First-principles data

HSE06 predicts that a substitutional Mg impurity at the Al site (Mg_{Al}) in AlLa2O6Sc in #14 has a (+/-) level relative to the valence band maximum of 0.49 eV and a (+/-) level's depth below the conduction band minimum of 5.42 eV. r2SCAN predicts that a pair made of a substitutional S impurity at the O site and a substitutional Mg impurity at the Hf site (S_{O}–Mg_{Hf}) in monoclinic HfO2 (remark: Mg_Hf–S_O(+6) may not be converged; Mg_Hf–S_O(+4) may not be converged) has a (6+/4+) level relative to the valence band maximum of -0.13 eV.